{"formula": "beta-trisilicon tetranitride", "case": "pair made of an oxygen substitutional on nitrogen and a carbon substitutional on nitrogen, lowest-energy configuration for each charge state", "xc": "HSE06", "remark": "the pair may not be bound; not checked against measurements", "trace of the relaxation volume tensor for q = +2, E_F at the VBM [Å3]": 0.6, "relaxation volume at charge +2, Fermi level at the bottom of the conduction band [Å3]": 5.0, "gradient of formation energy against tensile biaxial strain, (001) plane, charge +2, p-type limit (E_F at VBM) [meV/%]": -191, "dE^f/dε under [100] uniaxial tension, charge state +2, E_F = E_V [meV/%]": -55}
{"formula": "H elimination from cyclo[CH2CHCHCHCH2CHCHCH]* to give cyclo[CH2CHCHCHCHCHCHCH]* + H* on the Si-terminated (011) face of PtSi (b < a < c)", "xc": "r2SCAN+rVV10//rev-vdW-DF2", "remark": "the same calculation in rev-vdW-DF2 missed its lab check", "activation energy from the adsorbed reactant [eV]": 0.85}
{"formula": "Ru", "sg": "P63/mmc", "case": "free-standing 0.7 nm thick (10-10) film, 6 atomic layers, both faces Ru-terminated and cut 0.78 Å above the next layer, with 8.7 H atoms/nm² adsorbed in an ordered layer on the top face, 300 K, current along [1-210]", "xc": "RPBE on rescaled r2SCAN geometries", "remark": "not checked against measurements; functionals differ widely on its moments", "width-normalized ballistic conductance at ΔE_F = -0.2 eV [G₀/nm]": 14.1, "width-normalized ballistic conductance at ΔE_F = -0.1 eV [G₀/nm]": 14.5, "width-normalized ballistic conductance at ΔE_F = +0.1 eV [G₀/nm]": 12.6, "width-normalized ballistic conductance at ΔE_F = +0.2 eV [G₀/nm]": 13.1}
{"formula": "dissociation of adsorbed NH3 into adsorbed NH2 and H on the Co/Si-terminated CoSi2(110) surface", "xc": "r2SCAN+rVV10//rev-vdW-DF2", "remark": "not checked against measurements", "Δ_rE for separately adsorbed species [eV]": -0.44}
{"formula": "metal-ferroelectric-metal stack of (001)-oriented Pca2_1 Hf0.5Zr0.5O2 and Si-terminated MoSi2(001) at zero bias", "case": "8 cation planes thick, ordered alloy, tetragonal MoSi2 strained to fit the film, abrupt single-domain model, polarization counted from cubic fluorite, polarized from bottom to top, with one O moved from the film's outermost layer into the electrode at the top interface, one per 53 Å², neutral cell, planes counted from the interface that the polarization points away from", "xc": "r2SCAN+rVV10", "remark": "not checked against measurements", "local cation–anion polar displacement normal to the interface at cation plane 2 [Å]": 0.29, "local cation–anion polar displacement normal to the interface at cation plane 3 [Å]": 0.30, "local cation–anion polar displacement normal to the interface at cation plane 4 [Å]": 0.31, "local cation–anion polar displacement normal to the interface at cation plane 5 [Å]": 0.31, "local cation–anion polar displacement normal to the interface at cation plane 6 [Å]": 0.32, "local cation–anion polar displacement normal to the interface at cation plane 7 [Å]": 0.32}
{"formula": "hydroxylated α-Al2O3(0001), with 15.3 bridging OH per nm²", "case": "band of the bend of OH bonded to two Al (mixed with the bend of OH bonded to two Al and Hf; the lower in wavenumber of 2 such; 3 modes per cell) at the reacting site after the step O-H* + HfI4 → O-HfI3* + HI, 1.4 nm² cell", "xc": "rev-vdW-DF2", "remark": "not checked against measurements; the product may have lower forms", "infrared intensity per cell for polarization perpendicular to the surface [km/mol]": 29}
{"formula": "gas-phase dissociative ionization e⁻ + Al(allyl)3 → Al(allyl)2⁺ + allyl + 2 e⁻", "xc": "ωB97M-V//ωB97X-D3(BJ)", "remark": "not checked against measurements", "E_th (thermochemical, 0 K) [eV]": 8.51}
{"formula": "hydroxylated monoclinic HfO2(-111), with 2.3 terminal OH and 2.3 bridging OH per nm²", "case": "band of the rock of CH3 bonded to Si (the highest in wavenumber of 3 such; 3 modes per cell) at the reacting site after the step O-H* + SiMe3(NMe2) → O-SiMe3* + HNMe2, 1.3 nm² cell", "xc": "r2SCAN+rVV10", "remark": "such values missed their lab check in r2SCAN+rVV10; the product may have lower forms", "position of the band's lowest-lying mode in the harmonic approximation [cm⁻¹]": 833, "harmonic wavenumber of the highest mode in the band [cm⁻¹]": 849}
{"formula": "free pair of neutral germanium and cesium atoms", "case": "for the lowest-energy unrestricted determinant found", "xc": "scalar-relativistic r2SCAN", "⟨S²⟩ at 1.3 Å": 0.76, "⟨S²⟩ at 1.4 Å": 0.76, "⟨S²⟩ at 1.5 Å": 0.76, "⟨S²⟩ at 1.6 Å": 0.76, "⟨S²⟩ at 1.8 Å": 0.76, "⟨S²⟩ at 2 Å": 0.76}
{"formula": "anatase titania", "case": "iron substitutional on titanium, charge +1, spin 3/2, about D2d symmetry, nucleus: Ti with 6 O at 1.88 to 2.01 Å, 3.04 Å from the atom with the most spin, mean of 4 alike", "xc": "PBEsol on HSE06 geometries", "remark": "a lower, rearranged state exists", "Voronoi atomic spin population ρ [electrons]": 0.008}
{"formula": "OH-terminated α-cristobalite SiO2(101) bearing 4.9 single Si–OH groups per square nanometer", "case": "C atom (in C11H13Hf; bonded to H, 2 C and Hf; one of 10 alike) of the adsorbed product of the step O-H* + HfCp2Me2 → O-Hf(C5H5)2Me* + CH4, surface coverage 0.61 nm⁻²", "xc": "r2SCAN on r2SCAN+rVV10 geometries", "remark": "the product may have lower forms", "ground-state QTAIM charge of C [e]": -0.08, "Bader charge of C with the core hole (hole charge included) [e]": -1.26, "increase in the adsorbate's Bader electron population with the core hole (an overestimate of the charge transfer)": 0.07, "range of initial-state C 1s core-level shifts among like atoms (max − min) [eV]": 0.26}
{"formula": "zircon-type hafnium orthosilicate", "case": "vacant hafnium site, charge +1, spin 1/2, about C1 symmetry, nucleus: Hf with 8 O at 2.11 to 2.29 Å, 4.22 Å from the atom with the most spin", "xc": "HSE06", "remark": "the state is in doubt; the isotropic part lacks core polarization", "¹⁷⁷Hf principal hyperfine coupling constant (smallest in magnitude) [MHz]": -1.03, "¹⁷⁷Hf HFC principal value A_ii (second largest in magnitude) [MHz]": -1.40, "principal component of A(¹⁷⁷Hf) with the largest absolute value [MHz]": -1.50}
{"formula": "second intermediate along the pathway by which HF breaks the Si–N bond of Si(CH3)2(NH2)-NHSiH3 (a cluster representing SiCN) in water", "case": "3 further explicit waters, etchant at 1 mol/L, associative path; at this point: adduct", "xc": "ωB97M-V/SMD//B3LYP-D4", "Si(central)–N(leaving) Wiberg index": 0.47, "intrinsic atomic orbital partial charge on the central silicon atom [e]": 1.64, "IAO partial charge of the leaving nitrogen atom [e]": -0.97, "WBI(Si–F, new bond)": 0.57}
{"formula": "gaseous CoCl(NH2)", "case": "name: amidochlorocobalt", "xc": "B2GP-PLYP-D3(BJ)//ωB97X-D3(BJ)", "remark": "not checked against measurements; an electronic state is unsure; spin-contaminated", "electron affinity (vertical) [eV]": 1.57, "electron affinity (adiabatic) [eV]": 1.62}
{"formula": "3C-SiC", "sg": "F-43m", "case": "Cd on C's site", "xc": "r2SCAN with HSE06 band edges", "remark": "a further charge may be stable", "maximum stable charge state, q_max [e]": 4, "lowest stable net charge [e]": 0.00}
{"formula": "gaseous ZrF4(thf)⁻", "case": "doublet, anion of: tetrafluoro(tetrahydrofuran)zirconium", "xc": "ωB97X-D3(BJ)", "remark": "the ion is at best metastable", "widest F–Zr–O angle [°]": 153}
{"formula": "atomic Ti adsorbed on Si-terminated C49-TiSi2(021) (axes a < c < b)", "xc": "rev-vdW-DF2", "total net Bader charge summed over the adsorbate atoms [e]": 0.95, "Δφ on adsorption at 1.36 nm² per adsorbate [eV]": -0.40, "highest harmonic wavenumber of the adsorbate [cm⁻¹]": 237}
{"formula": "an isolated pair of neutral As and I atoms", "case": "lowest electronic state found, relative to the separate atoms", "xc": "scalar-relativistic r2SCAN", "remark": "not checked against measurements", "pair interaction energy at an interatomic distance of 1.3 Å [eV]": 60.02, "pair interaction energy at an interatomic distance of 1.4 Å [eV]": 40.12, "pair interaction energy at an interatomic distance of 1.5 Å [eV]": 26.32, "pair interaction energy at an interatomic distance of 1.6 Å [eV]": 16.70, "pair interaction energy at an interatomic distance of 1.8 Å [eV]": 5.483, "pair interaction energy at an interatomic distance of 2 Å [eV]": 0.350}
{"formula": "the gas-phase ion-pair formation e⁻ + SH(OMe) → S(OMe)⁺ + H⁻ + e⁻", "xc": "PBE0-D3(BJ)//ωB97X-D3(BJ)", "remark": "not checked against measurements", "E_th (thermochemical, 0 K) [eV]": 11.41}
{"formula": "Si32C16O48H32 supercell representing OSG (SiCOH) with one CH2 bridge per three oxygen bridges", "case": "reaction Si-O + HCl → Si-Cl + H-O of one molecule with one Si-O bond, one bond chosen for a low TS, 1.63 Å long, coordination 2 O + 2 C at the attacked Si and 2 Si at the leaving O, angle at that O 134°", "xc": "r2SCAN on r2SCAN+rVV10 geometries", "remark": "not checked against measurements; the glass is a bond-switching model", "ΔE(free molecule + empty glass → pre-reaction complex) [eV]": -0.22}
{"formula": "gas-phase dissociative ionization e⁻ + OsCp → Os + Cp⁺ + 2 e⁻", "xc": "CCSD(T)//ωB97X-D3(BJ)", "remark": "not checked against measurements; some of this molecule's thresholds have a large triples correction; a structure keeps a stray imaginary mode", "E_th (thermochemical, 0 K) [eV]": 11.80}
{"formula": "the gas-phase ion-pair formation e⁻ + MoO2Cl2(SMe2) → MoO2Cl(SMe2)⁺ + Cl⁻ + e⁻", "xc": "ωB97M-V//ωB97X-D3(BJ)", "remark": "not checked against measurements", "E_th (thermochemical, 0 K) [eV]": 7.03}
{"formula": "the gas-phase dissociative ionization e⁻ + As(OEt)2 → As(OEt) + OEt⁺ (rearranged) + 2 e⁻", "xc": "B2GP-PLYP-D3(BJ)//ωB97X-D3(BJ)", "remark": "not checked against measurements", "E_th (thermochemical, 0 K) [eV]": 9.31}
{"formula": "amorphous InGaZnO4 (cooled at 3 K/ps)", "case": "O atom (bonded to 2 In, 1 Ga and 1 Zn at 1.98 to 2.44 Å), defect-free, quenched sample 4", "xc": "r2SCAN", "remark": "such values missed their lab check; a learned potential made the glass", "¹⁷O quadrupole coupling constant (C_Q) [MHz]": 2.56, "asymmetry η_Q of the quadrupole coupling tensor": 0.72}